Computed values

Task: estimate the rev-vdW-DF2 result for S substituting for Se in 2H-NbSe2 (space group P63/mmc) (1 in 16) (remark: doubtful: the cells may differ in a second way, such as a distortion that only some of them made, so their differences needn't come from the stated change).
Answer: electronic DOS in a window of about ±0.4 eV centered on the Fermi energy 0.705 states/eV per atom

Q: What does optB88-vdW give for IrTa (space group Pmma)?
A: The electronic DOS in a window of about ±0.4 eV centered on the Fermi energy is 0.781 states/eV per atom.

Task: estimate the GGA-PBEsol result for O substituting for N (O_N) (site 5 of 5) in HfN5NbZr3 (space group Cm) (1-in-15 replacement).
Answer: electronic DOS in a window of about ±0.4 eV centered on the Fermi energy 0.324 states/eV per atom

Task: estimate the GGA-PBEsol result for GePd5SiY2 (space group P4mm).
Answer: electronic DOS in a window of about ±0.4 eV centered on the Fermi energy 0.359 states/eV per atom and alloy formation enthalpy from the P4/mmm parent compounds Y2Pd5Si2 and Y2Pd5Ge2 -1.571 meV/atom

Task: estimate the vdW-DF3-opt2 result for neutral N in an interstitial position (N_i) in ordered Ba0.25Ca0.75Pd2 (space group P3m1) (36-atom supercell).
Answer: electronic DOS in a window of about ±0.4 eV centered on the Fermi energy 0.451 states/eV per atom

Task: estimate the vdW-DF-cx result for V substituting for Cr (site 2 of 2) in Cr2AlC (space group R3m) (1 in 14).
Answer: electronic DOS in a window of about ±0.4 eV centered on the Fermi energy 0.856 states/eV per atom

Task: estimate the r²SCAN result for Au substituting for Al (Au_Al) in 211 MAX phase AlCTi2 (1-in-8 replacement).
Answer: electronic DOS in a window of about ±0.4 eV centered on the Fermi energy 0.443 states/eV per atom

Task: estimate the r²SCAN result for GeTe17Ti9 (space group R3m).
Answer: electronic DOS in a window of about ±0.4 eV centered on the Fermi energy 0.438 states/eV per atom

Q: What does r2SCAN+SOC give for neutral Zn on the Al site (Zn_Al) (site 2 of 2) in Al2WZn (space group I-4m2) (36-atom supercell)?
A: The electronic DOS in a window of about ±0.4 eV centered on the Fermi energy is 0.202 states/eV per atom.

Q: What does r²SCAN give for a neutral Zr vacancy in Zr2TiAu (space group P4/mmm) (32-atom cell)?
A: The electronic DOS in a window of about ±0.4 eV centered on the Fermi energy is 0.809 states/eV per atom.

Q: What does rVV10 give for P substituting for S (P_S) in 2H-niobium disulfide (P doping level: 2.78%) (remark: doubtful: the cells may differ in a second way, such as a distortion that only some of them made, so their differences needn't come from the stated change)?
A: The electronic DOS in a window of about ±0.4 eV centered on the Fermi energy is 0.621 states/eV per atom.

Task: estimate the r2SCAN+D3(BJ)-ATM result for a neutral Se vacancy (V_Se) (site 1 of 5) in HfPt4Se10 (space group P-3m1) (45-atom supercell).
Answer: electronic DOS in a window of about ±0.4 eV centered on the Fermi energy 0.177 states/eV per atom

Q: What does r²SCAN give for a neutral P-on-Cu antisite in Zr4CuP (space group P4/mcc) (24-atom cell)?
A: The electronic DOS in a window of about ±0.4 eV centered on the Fermi energy is 0.775 states/eV per atom.

Q: What does HSE give for O substituting for N (site 3 of 6) in Ta3Nb4CN6 (space group I4mm) (8.33% O)?
A: The electronic DOS in a window of about ±0.4 eV centered on the Fermi energy is 0.304 states/eV per atom.

Task: estimate the HSE12 result for Y substituting for Hf (Y_Hf) in HfNiP (space group Pnma) (1-in-8 replacement).
Answer: electronic DOS in a window of about ±0.4 eV centered on the Fermi energy 0.294 states/eV per atom

Q: What does HSE give for CNO2Sc4 (space group I4/mmm)?
A: The electronic DOS in a window of about ±0.4 eV centered on the Fermi energy is 0.158 states/eV per atom.

Q: What does HISS give for OPdTi2Zr (space group I4/mcm)?
A: The electronic DOS in a window of about ±0.4 eV centered on the Fermi energy is 0.532 states/eV per atom.

Q: What does r²SCAN give for Ge substituting for Si (Ge_Si) (next to 2 Pd, 2 Si and 4 Ti) in PdSi4Ti2Zr (space group Pm) (Ge doping level: 6.25%)?
A: The electronic DOS in a window of about ±0.4 eV centered on the Fermi energy is 0.458 states/eV per atom.

Task: estimate the GGA-PBEsol result for LaSiZn3 (space group Fmm2).
Answer: electronic DOS in a window of about ±0.4 eV centered on the Fermi energy 0.286 states/eV per atom, isotropic shear modulus μ (Hill approximation) 59.61 GPa, Young's modulus E in the Hill approximation 146.2 GPa, polycrystalline Poisson's ratio ν (Hill average) 0.226, longitudinal sound speed in the polycrystalline material 5.041 km s⁻¹ and S-wave velocity of the polycrystalline material 2.998 km s⁻¹

Task: estimate the r2SCAN+D4 result for Sb substituting for Cu (Sb_Cu) in Ba2CuO3 (space group Immm) (1-in-5 replacement) (remark: doubtful: the average over energy may be far from the value at the Fermi level itself, and can even change the other way).
Answer: electronic DOS in a window of about ±0.4 eV centered on the Fermi energy 0.117 states/eV per atom

Task: estimate the GGA-PBEsol result for a neutral Co vacancy (V_Co) (site 2 of 4) in ordered Ta0.5Nb0.5WCo4 (space group P3m1) (36-atom supercell).
Answer: electronic DOS in a window of about ±0.4 eV centered on the Fermi energy 1.465 states/eV per atom, degree of spin polarisation around E_F -4.09 %, total spin moment per cell 2.777 μ_B and largest atomic spin magnetic moment 0.650 μ_B

Q: What does GAM give for Hg substituting for Al (Hg_Al) (next to 9 Al and 3 Mo) in Al5Mo (space group R-3c) (1-in-40 replacement)?
A: The electronic DOS in a window of about ±0.4 eV centered on the Fermi energy is 0.248 states/eV per atom.

Task: estimate the SG4 result for a neutral Ta vacancy (V_Ta) (next to 1 C and 2 N) in CNTa4 (space group C2/m) (36-atom supercell).
Answer: electronic DOS in a window of about ±0.4 eV centered on the Fermi energy 0.334 states/eV per atom

Q: What does DFT-LDA give for a neutral Ti vacancy (V_Ti) (5-fold site) in As3Ti5 (space group P63/mcm) (32-atom supercell)?
A: The electronic DOS in a window of about ±0.4 eV centered on the Fermi energy is 0.833 states/eV per atom.

Q: What does AM05 give for Sb substituting for Po (Sb_Po) (next to 2 La and 4 Y) in LaPo4Y3 (space group Pm-3m) (1-in-16 replacement)?
A: The electronic DOS in a window of about ±0.4 eV centered on the Fermi energy is 0.701 states/eV per atom.

Task: estimate the r²SCAN result for Li substituting for Zn (Li_Zn) in CaSiZn (space group P63/mmc) (1-in-8 replacement).
Answer: electronic DOS in a window of about ±0.4 eV centered on the Fermi energy 0.204 states/eV per atom

Task: estimate the vdW-DF-cx result for N7NbTi4Zr2 (space group R-3m).
Answer: electronic DOS in a window of about ±0.4 eV centered on the Fermi energy 0.407 states/eV per atom

Task: estimate the GGA-PBEsol result for a neutral Zn vacancy (V_Zn) (site 2 of 4) in Hf3ScZn8 (space group P3m1) (36-atom supercell).
Answer: electronic DOS in a window of about ±0.4 eV centered on the Fermi energy 0.902 states/eV per atom

Q: What does HSE give for Co12MoNbTa2 (space group C2)?
A: The electronic DOS in a window of about ±0.4 eV centered on the Fermi energy is 0.508 states/eV per atom.

Task: estimate the v2-sregTM result for Fe substituting for Ir (Fe_Ir) (site 2 of 2) in CrIr6Ti (space group P-6m2) (1-in-18 replacement).
Answer: electronic DOS in a window of about ±0.4 eV centered on the Fermi energy 0.678 states/eV per atom, degree of spin polarisation around E_F 3.37 %, total spin moment per cell 3.91 μ_B and largest atomic spin magnetic moment 2.548 μ_B

Task: estimate the HSE result for Cu3SbSe2Te2 (space group C2).
Answer: electronic DOS in a window of about ±0.4 eV centered on the Fermi energy 0.164 states/eV per atom

Task: estimate the HSE result for a neutral Al vacancy (site 2 of 2) in V12MnAl3 (space group Pmmm) (32-atom cell).
Answer: electronic DOS in a window of about ±0.4 eV centered on the Fermi energy 0.824 states/eV per atom